Relaxed structures from a DFT study of the etch step (*N)2(*NH)SiF + COF2(g) → (*N)2SiF2 + *NH(COF) (COF2 breaking the Si-N back bond (to *NH)) on β-Si3N4(0001) with 6.0 F and 6.0 NH per nm²

They can include metastable forms, forms that only their symmetry keeps from distorting, and reference structures, such as a clean host or a free molecule. Many lattices were held, and may come from another functional. Learned potentials proposed many of the starting structures, and made any amorphous part.

A slab (1 C, 11 F, 27 H, 60 N, 1 O and 45 Si atoms), relaxed in r2SCAN+rVV10 with the first 60 atoms held:
145
Lattice="13.1581 0 0 -6.5791 11.3953 0 0 0 25" pbc="T T F"
H 10.907 0.976 6
H 6.859 1.361 6
H 1.971 1.461 6
H 4.328 4.775 6
H 0.28 5.159 6
H 8.55 5.26 6
H -2.251 8.573 6
H 6.859 8.958 6
H 1.971 9.058 6
H 4.546 1.866 6.36
H -0.657 2.727 6.36
H 9.269 3.005 6.359
H -2.033 5.664 6.36
H 5.922 6.525 6.36
H 2.689 6.803 6.359
H 4.546 9.463 6.36
H -0.657 10.323 6.36
H -3.89 10.602 6.359
N 8.772 0 7.197
Si 10.487 0.212 7.197
Si 7.731 1.379 7.197
Si 1.52 2.207 7.197
N -0.203 2.392 7.197
N 4.609 2.426 7.197
N 8.752 2.779 7.197
N 2.193 3.798 7.197
Si 3.908 4.011 7.197
Si 1.152 5.177 7.197
Si 8.099 6.006 7.197
N -1.97 6.225 7.197
N 6.376 6.191 7.197
N 2.173 6.577 7.197
N -4.386 7.597 7.197
Si -2.672 7.809 7.197
Si 7.731 8.975 7.197
Si 1.52 9.804 7.197
N -0.203 9.989 7.197
N 4.609 10.023 7.197
N -4.406 10.375 7.197
N 4.386 0 8.649
N 10.985 1.02 8.649
N 1.97 1.372 8.649
N 6.783 1.406 8.649
Si 5.059 1.591 8.649
Si -1.152 2.42 8.649
Si 9.251 3.586 8.649
N -2.193 3.799 8.649
N 4.406 4.818 8.649
N 0.203 5.205 8.649
N 8.549 5.171 8.649
Si -1.52 5.389 8.649
Si 5.427 6.218 8.649
Si 2.672 7.384 8.649
N 4.386 7.597 8.649
N -2.173 8.617 8.649
N 1.97 8.969 8.649
N 6.782 9.003 8.649
Si 5.059 9.188 8.649
Si -1.152 10.017 8.649
Si -3.908 11.183 8.649
N 8.772 0 10.102
Si 10.488 0.202 10.092
Si 7.739 1.385 10.092
Si 1.51 2.212 10.089
N -0.218 2.386 10.104
N 4.621 2.416 10.104
N 8.755 2.794 10.104
N 2.193 3.799 10.102
Si 3.909 4.001 10.092
Si 1.16 5.184 10.092
Si 8.089 6.01 10.092
N -1.957 6.215 10.104
N 6.361 6.185 10.103
N 2.176 6.593 10.104
N -4.386 7.597 10.102
Si -2.669 7.799 10.092
Si 7.739 8.982 10.091
Si 1.51 9.808 10.092
N -0.218 9.983 10.104
N 4.622 10.013 10.104
N -4.403 10.391 10.103
N 10.949 1.029 11.535
N 1.997 1.398 11.531
N 6.793 1.37 11.535
N 4.369 4.828 11.535
N 0.214 5.17 11.536
N 8.575 5.197 11.535
N -2.208 8.625 11.535
N 1.996 8.996 11.535
N 6.793 8.967 11.534
Si 5.077 1.589 11.57
Si -1.163 2.406 11.569
Si 9.244 3.602 11.57
Si -1.502 5.387 11.57
Si 5.417 6.205 11.57
Si 2.666 7.401 11.57
Si 5.077 9.186 11.57
Si -1.162 10.003 11.57
Si -3.913 11.197 11.57
N 4.386 0 11.671
N -2.193 3.799 11.671
N 4.387 7.597 11.67
N -0.14 2.352 12.943
N 4.613 2.501 12.944
N 8.687 2.745 12.943
N 6.438 6.149 12.943
N -1.965 6.298 12.944
N 2.109 6.544 12.944
N -0.141 9.949 12.944
N 4.614 10.097 12.944
N -4.472 10.341 12.945
Si 10.466 0.23 12.98
Si 7.729 1.35 12.979
Si 1.545 2.223 12.967
Si 3.887 4.029 12.98
Si 1.149 5.152 12.98
Si 8.125 6.017 12.979
Si -2.693 7.826 12.979
Si 7.727 8.946 12.979
Si 1.546 9.815 12.98
N 8.773 0 13.131
N 2.193 3.799 13.13
N -4.385 7.596 13.129
H 4.67 1.989 13.817
H -0.604 2.591 13.813
H 9.12 3.035 13.813
H -1.936 5.776 13.813
H 5.971 6.384 13.812
H 2.542 6.835 13.813
H 4.653 9.579 13.814
H -0.608 10.181 13.813
H -4.021 10.614 13.812
F 2.05 1.397 14.244
F 10.928 1.071 14.254
F 6.769 1.328 14.255
F 4.346 4.87 14.256
F 0.193 5.129 14.257
F 8.625 5.197 14.254
F -2.234 8.669 14.254
F 6.765 8.918 14.251
F 2.044 8.996 14.256
F 0.754 2.863 16.274
F 2.855 3.187 16.335
C 1.899 2.35 16.687
O 2.037 1.345 17.273

A slab (1 C, 11 F, 27 H, 60 N, 1 O and 45 Si atoms), relaxed in r2SCAN+rVV10 with the first 60 atoms held:
145
Lattice="13.1581 0 0 -6.5791 11.3953 0 0 0 25" pbc="T T F"
H 10.907 0.976 6
H 6.859 1.361 6
H 1.971 1.461 6
H 4.328 4.775 6
H 0.28 5.159 6
H 8.55 5.26 6
H -2.251 8.573 6
H 6.859 8.958 6
H 1.971 9.058 6
H 4.546 1.866 6.36
H -0.657 2.727 6.36
H 9.269 3.005 6.359
H -2.033 5.664 6.36
H 5.922 6.525 6.36
H 2.689 6.803 6.359
H 4.546 9.463 6.36
H -0.657 10.323 6.36
H -3.89 10.602 6.359
N 8.772 0 7.197
Si 10.487 0.212 7.197
Si 7.731 1.379 7.197
Si 1.52 2.207 7.197
N -0.203 2.392 7.197
N 4.609 2.426 7.197
N 8.752 2.779 7.197
N 2.193 3.798 7.197
Si 3.908 4.011 7.197
Si 1.152 5.177 7.197
Si 8.099 6.006 7.197
N -1.97 6.225 7.197
N 6.376 6.191 7.197
N 2.173 6.577 7.197
N -4.386 7.597 7.197
Si -2.672 7.809 7.197
Si 7.731 8.975 7.197
Si 1.52 9.804 7.197
N -0.203 9.989 7.197
N 4.609 10.023 7.197
N -4.406 10.375 7.197
N 4.386 0 8.649
N 10.985 1.02 8.649
N 1.97 1.372 8.649
N 6.783 1.406 8.649
Si 5.059 1.591 8.649
Si -1.152 2.42 8.649
Si 9.251 3.586 8.649
N -2.193 3.799 8.649
N 4.406 4.818 8.649
N 0.203 5.205 8.649
N 8.549 5.171 8.649
Si -1.52 5.389 8.649
Si 5.427 6.218 8.649
Si 2.672 7.384 8.649
N 4.386 7.597 8.649
N -2.173 8.617 8.649
N 1.97 8.969 8.649
N 6.782 9.003 8.649
Si 5.059 9.188 8.649
Si -1.152 10.017 8.649
Si -3.908 11.183 8.649
Si 10.494 0.191 10.09
Si 7.752 1.363 10.077
N 4.629 2.427 10.095
N 8.733 2.788 10.087
N 2.192 3.775 10.131
Si 3.904 4.005 10.084
Si 1.154 5.16 10.097
Si 8.084 6.019 10.088
N -1.921 6.246 10.093
N 6.362 6.205 10.09
N 2.162 6.577 10.093
N -4.379 7.599 10.1
Si -2.662 7.809 10.093
Si 7.741 8.978 10.09
Si 1.509 9.792 10.096
N -0.216 9.979 10.102
N 4.633 10.014 10.101
N -4.402 10.39 10.1
N 2.205 11.376 10.093
Si 1.504 2.189 10.158
N -0.234 2.371 10.152
N 6.825 1.322 11.516
Si 5.133 1.615 11.544
Si -1.309 2.475 11.54
Si 9.182 3.622 11.546
N 10.881 3.866 11.506
N 4.336 4.888 11.493
N 8.51 5.202 11.541
Si 5.411 6.235 11.543
N -2.216 8.641 11.535
N 1.973 8.959 11.538
N 6.801 8.974 11.535
N 10.945 1.011 11.552
N 2.007 1.364 11.633
N 0.218 5.085 11.557
Si -1.502 5.406 11.555
Si 2.664 7.369 11.56
N 4.377 7.609 11.639
Si 5.084 9.18 11.559
Si -1.155 10.01 11.57
Si -3.877 11.154 11.566
N 4.412 0.026 11.652
N 4.866 2.674 12.862
N 8.703 2.724 12.921
N 6.403 6.197 12.931
N -1.953 6.304 12.931
N 2.165 6.435 12.909
N 4.616 10.069 12.932
N -4.416 10.296 12.943
Si 10.442 0.178 12.987
Si 7.748 1.331 12.965
Si 3.964 4.096 12.96
Si 1.199 5.037 12.985
Si 8.082 6.017 12.992
Si -2.693 7.819 12.977
Si 7.739 8.932 12.981
Si 1.526 9.778 12.982
N -0.155 9.93 12.953
N 8.771 7.578 13.133
N 2.179 11.355 13.116
Si 2.159 1.971 13.246
N -0.669 2.593 13.155
N 2.284 3.679 13.214
H -0.187 1.766 13.49
H 5.079 2.231 13.748
H 9.161 3.045 13.772
H -2.047 5.709 13.755
H 5.93 6.456 13.789
H 2.534 6.764 13.796
H 4.689 9.563 13.807
H -0.622 10.18 13.818
H -3.892 10.501 13.787
F 3.327 1.227 14.07
F 1.097 1.283 14.241
F 6.784 1.305 14.24
F 4.377 4.937 14.247
F 2.034 8.939 14.239
F 6.772 8.932 14.249
F 10.879 0.886 14.342
C -1.263 3.151 14.255
F 0.314 5.13 14.297
F 8.511 5.186 14.272
F -2.249 8.672 14.251
O -2.201 3.889 14.353
F -0.636 2.758 15.374

A slab (1 C, 11 F, 27 H, 60 N, 1 O and 45 Si atoms), relaxed in r2SCAN+rVV10 with the first 60 atoms held:
145
Lattice="13.1581 0 0 -6.5791 11.3953 0 0 0 25" pbc="T T F"
H 10.907 0.976 6
H 6.859 1.361 6
H 1.971 1.461 6
H 4.328 4.775 6
H 0.28 5.159 6
H 8.55 5.26 6
H -2.251 8.573 6
H 6.859 8.958 6
H 1.971 9.058 6
H 4.546 1.866 6.36
H -0.657 2.727 6.36
H 9.268 3.005 6.359
H -2.033 5.664 6.36
H 5.922 6.525 6.36
H 2.69 6.803 6.359
H 4.546 9.463 6.36
H -0.657 10.323 6.36
H -3.89 10.602 6.359
N 8.772 0 7.197
Si 10.487 0.212 7.197
Si 7.731 1.378 7.197
Si 1.52 2.207 7.197
N -0.203 2.392 7.197
N 4.609 2.426 7.197
N 8.752 2.779 7.197
N 2.193 3.798 7.197
Si 3.908 4.011 7.197
Si 1.152 5.177 7.197
Si 8.099 6.006 7.197
N -1.97 6.225 7.197
N 6.376 6.19 7.197
N 2.173 6.577 7.197
N -4.386 7.597 7.197
Si -2.672 7.809 7.197
Si 7.731 8.975 7.197
Si 1.52 9.804 7.197
N -0.203 9.989 7.197
N 4.609 10.023 7.197
N -4.406 10.375 7.197
N 4.386 0 8.649
N 10.985 1.02 8.649
N 1.97 1.372 8.649
N 6.782 1.406 8.649
Si 5.059 1.591 8.649
Si -1.152 2.42 8.649
Si 9.251 3.586 8.649
N -2.193 3.798 8.649
N 4.406 4.818 8.649
N 0.203 5.205 8.649
N 8.549 5.171 8.649
Si -1.52 5.39 8.649
Si 5.427 6.218 8.649
Si 2.672 7.384 8.649
N 4.386 7.597 8.649
N -2.173 8.617 8.649
N 1.97 8.969 8.649
N 6.782 9.003 8.649
Si 5.059 9.188 8.649
Si -1.152 10.017 8.649
Si -3.908 11.183 8.649
Si 10.493 0.191 10.089
Si 7.752 1.361 10.075
N 4.632 2.43 10.094
N 8.734 2.787 10.088
N 2.193 3.774 10.131
Si 3.904 4.006 10.085
Si 1.157 5.159 10.095
Si 8.085 6.019 10.086
N -1.924 6.245 10.096
N 6.363 6.202 10.091
N 2.165 6.574 10.092
N -4.38 7.599 10.098
Si -2.664 7.811 10.092
Si 7.741 8.979 10.09
Si 1.508 9.79 10.096
N -0.216 9.979 10.101
N 4.634 10.015 10.102
N -4.403 10.392 10.101
N 2.205 11.374 10.09
Si 1.502 2.188 10.16
N -0.237 2.371 10.154
N 6.822 1.316 11.511
Si 5.133 1.619 11.544
Si 9.186 3.619 11.546
N 10.887 3.864 11.526
N 4.335 4.889 11.495
N 8.519 5.202 11.536
Si 5.416 6.232 11.547
N -2.223 8.65 11.529
N 1.973 8.954 11.536
N 6.802 8.972 11.536
N 10.936 1.013 11.55
N 2.007 1.366 11.635
Si -1.304 2.471 11.553
N 0.221 5.083 11.554
Si -1.496 5.406 11.556
Si 2.669 7.366 11.56
N 4.382 7.608 11.644
Si 5.085 9.181 11.561
Si -1.157 10.015 11.567
Si -3.877 11.158 11.566
N 4.411 0.031 11.651
N 4.884 2.685 12.86
N 8.695 2.719 12.918
N 6.414 6.186 12.935
N -1.936 6.322 12.926
N 2.169 6.432 12.908
N 4.619 10.074 12.934
N -4.413 10.295 12.941
Si 10.432 0.179 12.983
Si 7.742 1.322 12.959
Si 3.965 4.096 12.963
Si 1.203 5.035 12.981
Si 8.096 6.017 12.986
Si -2.692 7.831 12.973
Si 7.74 8.935 12.98
Si 1.521 9.771 12.979
N -0.16 9.924 12.951
N -0.623 2.532 13.149
N 8.775 7.58 13.13
N 2.17 11.347 13.103
N 2.284 3.679 13.221
Si 2.147 1.969 13.254
H -0.168 1.66 13.402
H 5.087 2.237 13.746
H 9.106 3.042 13.788
H -1.911 5.797 13.794
H 5.943 6.449 13.792
H 2.543 6.757 13.794
H 4.685 9.568 13.809
H -0.625 10.178 13.816
H -3.914 10.523 13.795
F 3.343 1.241 14.055
F 1.118 1.243 14.25
F 6.785 1.3 14.239
F 4.379 4.942 14.247
F 2.028 8.936 14.239
F 6.776 8.932 14.25
F 10.839 0.897 14.338
F -2.128 3.86 14.253
F 0.287 5.147 14.27
F 8.566 5.178 14.252
F -2.246 8.669 14.255
C -1.053 3.014 14.37
O -0.629 2.783 15.448
